compound	space group	system	theory	remark	result
Ga vacancy near the GaN(0001)/Al₂SiO₅ interface	-	3.5 Å into the GaN from its (0001) gallium-face interface with Al₂SiO₅ (interface 1)	HSE06	one site in one model; this method missed its lab check	thermodynamic charge transition level ε(-2/-3) referenced to the GaN valence band maximum 2.41 eV
bare amorphous Al₂O₃ substrate	-	Cl atom (bonded to Si) of intact adsorbed SiH2Cl2, adsorbed at a surface density of 0.90 × 10¹⁴ per cm²	PBEsol ΔSCF on r2SCAN+rVV10 geometries	its lab check passed, but had no case like this; one small patch, and a learned potential made the glass; at best metastable, as a reacted form is lower	E_B(Cl 2p3/2) (adsorbate-free surface E_vac = 0, calibrated to one experimental line) 206.35 eV
monolayer MgBr₂ on monolayer HfSe₂ (parallel, AbC AbC stacking)	-	stacking notation starts at the bottom, capitals mark anions, common in-plane lattice imposed on the layers	r2SCAN+rVV10	not checked against measurements	distance from the top atomic plane of the lower layer to the bottom atomic plane of the upper layer 3.244 angstrom; change in electrostatic potential from the bottom vacuum to the top vacuum 111.2 mV; interlayer shear mode frequency in the rigid-layer approximation 14.3 cm^-1; interlayer breathing frequency ω_LB in the rigid-layer model 28.7 cm^-1; areal density of electrons transferred from the bottom to the top layer -2.53 ×10¹² cm⁻²
aqueous [GeF(OH)(H2O)]	-	trigonal pyramidal, singlet	B3LYP-D4/C-PCM with 12 explicit outer waters	-	mean bond length ⟨Ge–F⟩ 1.917 angstrom; d_avg(Ge–OH) 1.875 angstrom; mean Ge–O(water) bond distance 2.005 angstrom; number of H-bonds donated by the solute to the outer waters 3; count of accepted hydrogen bonds from outer-sphere water 4
atomic I adsorbed on Co/Si-terminated CoSi(100) precovered with 5.1 I per nm²	-	1.17 nm² cell	r2SCAN+rVV10//rev-vdW-DF2	the same calculation in rev-vdW-DF2 missed its lab check on clean surfaces; the layer rearranges into a higher form than its reference, and a lower one may exist; the search may have missed a lower arrangement of the layer; the slab's lower magnetic state isn't used	adsorbate binding energy (negative = attractive) -1.35 eV; shift in adsorption energy vs. the clean surface (positive if weaker) 1.44 eV
excess Ni atom in non-crystalline GeSe	-	ground-state site in each structural model, averaged over models	r2SCAN+rVV10 on r2SCAN geometries	not checked against measurements; a learned potential made the glass; charge or spin leaves the guest in some cells	trap level E_t − E_v (+2/+1) 0.15 eV; trap level E_t − E_v (+1/0) 0.34 eV
excess Co atom in non-crystalline Y₂Si₂O₇	-	charge +3 e, most stable site in each amorphous cell, cell-averaged	r²SCAN	this method missed its lab check; a learned potential made the glass	distance between Co and the closest atom 1.85 angstrom
clean (0001) face of hexagonal-phase La₂O₃	-	reaction LaCl3* + pyridine(g) → LaCl3(py)* (py = pyridine) at a top La atom (originally bonded to 6 O), simulation cell with a 1.20 nm² cross-section parallel to the surface	r2SCAN+rVV10	not checked against measurements; a state may be metastable	reaction energy of the ligand uptake step -0.44 eV
fluorinated ZnO(101̄0) surface of wurtzite, 11.9 F per nm²	-	O atom (in C5HF6O2; bonded to C, and to 2 Zn of the surface) of reacted hexafluoroacetylacetone (enol) (split into C5HF6O2 (on Zn) and H (on O)), adsorbed at a surface density of 0.75 × 10¹⁴ per cm²	r2SCAN ΔSCF on r2SCAN+rVV10 geometries	not checked against measurements; the surface is metastable, as it has a lower form; other products may be lower	O 1s binding energy shift with respect to O bonded to C in Hhfac vapor -0.28 eV; initial-state part of the O 1s shift (relative to O bonded to C in gaseous Hhfac) 1.10 eV; final-state relaxation contribution to the O 1s core-level shift, referenced to O bonded to C in the free Hhfac molecule -1.38 eV
charge-compensated La-doped tetragonal Hf₀.₂₅Zr₀.₇₅O₂ (P42/nmc) with La on 6.25% of cation sites and vacancies on 1.56% of O sites	-	zero pressure, one Zr₂₃Hf₇La₂O₆₃ SQS	LDA	the same calculation in r2SCAN+rVV10 missed its lab check	tr(ε^S)/3 (static, relative) 45.0; lowest principal clamped static permittivity ε^S 22.6; intermediate principal value of the clamped static dielectric tensor 51.6; highest principal component of the static clamped-strain permittivity 60.7
β-Si₃N₄	-	Ge–Ge defect pair (GeSi–GeSi), overall spin moment 1 μB when the defect charge is -1, 0 μB when it is -2, metastable arrangement when it is -2	HSE06 + one-dimensional multiphonon theory	one charge is never the lowest (negative U); such values missed their lab check badly, and real capture can be far faster	electron trapping cross-section at 300 K, direct multiphonon mechanism, trap charge -1 before capture 1.9e-18 cm²; electron trapping cross-section at 150 K, direct multiphonon mechanism, trap charge -1 before capture 8.9e-20 cm²; electron trapping cross-section at 450 K, direct multiphonon mechanism, trap charge -1 before capture 8.7e-18 cm²; electron capture coefficient C_n at 300 K by direct multiphonon capture, initial charge state -1 2.6e-11 cm³/s; activation energy of the electron capture cross-section near 300 K, charge state -1 0.11 eV
rhombohedral LaAlO3	R-3c	Ca on La's site next to interstitial H, in its lowest form at each charge	DD-r2SCAN	rough, as the host's stress is far from linear; not checked against measurements	rate of change with pressure of E_T − E_V for the (+1/0) level -6 meV/GPa; d[E_C − ε(+1/0)]/dP -2 meV/GPa